DFT results

compound	space group	case	method	remark	theoretical Eg [eV]
Ti2S3	R-3	-	DFT-PBEsol	-	0.00
Pu2Pt2Ge	P4/mbm	-	hybrid DFT (HSE06)	not the ground state; doubtful: the cell isn't fully relaxed	0.00
ordered Ga0.5Al0.5Bi	Pmm2	-	DFT (r2SCAN)	-	0.00
CaV2O6	C2/m	-1.2% (001) biaxial strain	vdW-DF2	-	2.78